Simulation summary

crystal  symmetry  case  functional  substitutional energy [eV]
SnSSe  No. 109  In substitutional on Sn (In(Sn)), 1 in every 8 substituted  LDA  0.33